DFT results

CdNpI6 (space group P-31m) was studied in r2SCAN+rVV10, where its Cd–I nearest-neighbor distance equals 3.00 angstrom and its Np–I nearest-neighbor distance equals 3.00 angstrom.
Y3PdPtAgIn3 (space group P-6) was studied in r2SCAN, where its Ag–In nearest-neighbor distance equals 2.82 angstrom, its Pd–In nearest-neighbor distance equals 2.86 angstrom, its Pt–In nearest-neighbor distance equals 2.93 angstrom and its Y–Pt nearest-neighbor distance equals 2.98 angstrom.
La₂Pt (space group Pnma, orthorhombic) was studied in r2SCAN, where its La–Pt nearest-neighbor distance equals 2.87 angstrom.
MgPd5Cu2 (space group I4/mmm) was studied in r2SCAN, where its Mg–Pd nearest-neighbor distance equals 2.68 angstrom, its Pd–Cu nearest-neighbor distance equals 2.68 angstrom and its smallest palladium–palladium separation d_min equals 2.68 angstrom.
Ag₂Cl₆MgRb₂ (space group R3̄m, rhombohedral) was studied in r2SCAN+rVV10, where its Ag–Cl nearest-neighbor distance equals 2.45 angstrom, its Mg–Cl nearest-neighbor distance equals 2.49 angstrom and its Rb–Cl nearest-neighbor distance equals 3.33 angstrom.
Within r2SCAN, GeHfO₅Pb (space group C2/c, monoclinic) is found to have a Ge–O nearest-neighbor distance of 1.75 angstrom, a Hf–O nearest-neighbor distance of 2.02 angstrom and a Pb–O nearest-neighbor distance of 2.32 angstrom.
Within r2SCAN, As₂K₄O₁₆U₃ (space group P2₁/c, monoclinic) is found to have an As–O nearest-neighbor distance of 1.65 angstrom, a U–O nearest-neighbor distance of 1.82 angstrom and a K–O nearest-neighbor distance of 2.58 angstrom.
Ge₅Ir₃Y₂ (space group Ibam, orthorhombic) was studied in r2SCAN, where its Ir–Ge nearest-neighbor distance equals 2.37 angstrom and its Y–Ge nearest-neighbor distance equals 2.96 angstrom.
Ce₂Cu₂LaPd₂Si₄ (space group Immm, orthorhombic) was studied in r2SCAN, where its Cu–Si nearest-neighbor distance equals 2.41 angstrom, its Pd–Si nearest-neighbor distance equals 2.42 angstrom, its smallest silicon–silicon separation d_min equals 2.43 angstrom, its Ce–Cu nearest-neighbor distance equals 3.15 angstrom and its La–Pd nearest-neighbor distance equals 3.19 angstrom.
FrAs4O6At (space group P6/mmm) was studied in r2SCAN+rVV10, where its As–O nearest-neighbor distance equals 1.81 angstrom, its Fr–O nearest-neighbor distance equals 3.33 angstrom and its As–At nearest-neighbor distance equals 3.66 angstrom.
Within r2SCAN, Bi₃Mo₂O₁₂Y (space group C2/c, monoclinic) is found to have a Mo–O nearest-neighbor distance of 1.75 angstrom, a Bi–O nearest-neighbor distance of 2.13 angstrom and an Y–O nearest-neighbor distance of 2.22 angstrom.
Cr₃Sc₂Si₄ (space group P2₁/c, monoclinic) was studied in r2SCAN, where its Cr–Si nearest-neighbor distance equals 2.38 angstrom and its Sc–Si nearest-neighbor distance equals 2.66 angstrom.
BaZn (space group Cmcm) was studied in r2SCAN, where its smallest zinc–zinc separation d_min equals 2.49 angstrom and its Ba–Zn nearest-neighbor distance equals 3.45 angstrom.
Within r2SCAN, IrNSnSr₂ (space group P4/mmm, tetragonal) is found to have an Ir–N nearest-neighbor distance of 1.87 angstrom, a Sr–N nearest-neighbor distance of 2.83 angstrom and a Sr–Sn nearest-neighbor distance of 3.39 angstrom.
Within r2SCAN+U, chromium vanadate (space group C2/m, monoclinic) is found to have a V–O nearest-neighbor distance of 1.64 angstrom and a Cr–O nearest-neighbor distance of 1.92 angstrom.
Ni₂Pd₂Zn₃ (space group R3̄m, rhombohedral) was studied in r2SCAN, where its smallest zinc–zinc separation d_min equals 2.43 angstrom, its Ni–Zn nearest-neighbor distance equals 2.49 angstrom and its Pd–Zn nearest-neighbor distance equals 2.55 angstrom.
Within r2SCAN, Eu₂GeO₈Os (space group C2, monoclinic) is found to have a Ge–O nearest-neighbor distance of 1.74 angstrom, an Os–O nearest-neighbor distance of 1.80 angstrom and a Eu–O nearest-neighbor distance of 2.30 angstrom.
Within r2SCAN, AuBaSi (space group P6̄m2, hexagonal) is found to have an Au–Si nearest-neighbor distance of 2.50 angstrom and a Ba–Au nearest-neighbor distance of 3.54 angstrom.
Within r2SCAN, GdTc2P2 (space group I4/mmm) is found to have a Tc–P nearest-neighbor distance of 2.35 angstrom and a Gd–Tc nearest-neighbor distance of 3.17 angstrom.
Within r2SCAN, antiperovskite Dy₃InN is found to have a Dy–N nearest-neighbor distance of 2.40 angstrom and a Dy–In nearest-neighbor distance of 3.39 angstrom.
Within r2SCAN+rVV10, RbMnThS4 (space group P-1) is found to have a Mn–S nearest-neighbor distance of 2.23 angstrom, a Th–S nearest-neighbor distance of 2.75 angstrom and a Rb–S nearest-neighbor distance of 3.33 angstrom.
Within r2SCAN+rVV10, TaNiSe3 (space group P21/m) is found to have a Ni–Se nearest-neighbor distance of 2.29 angstrom and a Ta–Se nearest-neighbor distance of 2.46 angstrom.
Within r2SCAN, AlNb₃Ta₂ (space group Cmmm, orthorhombic) is found to have a Ta–Nb nearest-neighbor distance of 2.80 angstrom and a Nb–Al nearest-neighbor distance of 2.84 angstrom.
Ca₅Cu₂Ga (space group I4/mcm, tetragonal) was studied in r2SCAN, where its smallest copper–copper separation d_min equals 2.40 angstrom, its Ca–Cu nearest-neighbor distance equals 3.08 angstrom and its Ca–Ga nearest-neighbor distance equals 3.26 angstrom.
BiC₄Ti₈ (space group C2/m, monoclinic) was studied in r2SCAN, where its Ti–C nearest-neighbor distance equals 2.10 angstrom and its Ti–Bi nearest-neighbor distance equals 3.13 angstrom.
Within r2SCAN, LaYB12 (space group P4/mmm) is found to have a smallest boron–boron separation d_min of 1.62 angstrom, an Y–B nearest-neighbor distance of 3.01 angstrom and a La–B nearest-neighbor distance of 3.03 angstrom.
Within r2SCAN+rVV10, AsAu₂BiSr₂ (space group P6̄m2, hexagonal) is found to have an Au–As nearest-neighbor distance of 2.70 angstrom, an Au–Bi nearest-neighbor distance of 2.70 angstrom and a Sr–Au nearest-neighbor distance of 3.37 angstrom.
Within r2SCAN, AgAu₄Cu₅ (space group P4/mmm, tetragonal) is found to have a Cu–Au nearest-neighbor distance of 2.68 angstrom and a Cu–Ag nearest-neighbor distance of 2.69 angstrom.
AuCu₅Ga₂Zn (space group Cmc2₁, orthorhombic) was studied in r2SCAN, where its smallest copper–copper separation d_min equals 2.48 angstrom, its Cu–Ga nearest-neighbor distance equals 2.48 angstrom, its Cu–Zn nearest-neighbor distance equals 2.50 angstrom and its Au–Ga nearest-neighbor distance equals 2.57 angstrom.
Within r2SCAN, AgAl₂Au₇ (space group I4/mmm, tetragonal) is found to have an Au–Al nearest-neighbor distance of 2.58 angstrom, an Ag–Au nearest-neighbor distance of 2.92 angstrom and a smallest gold–gold separation d_min of 2.92 angstrom.
K2S2O7 (space group C2/c) was studied in r2SCAN, where its S–O nearest-neighbor distance equals 1.44 angstrom and its K–O nearest-neighbor distance equals 2.71 angstrom.
Within r2SCAN+U+rVV10, Cl₈CsFe₂Y (space group P1̄, triclinic) is found to have a Fe–Cl nearest-neighbor distance of 2.23 angstrom, an Y–Cl nearest-neighbor distance of 2.64 angstrom and a Cs–Cl nearest-neighbor distance of 3.67 angstrom.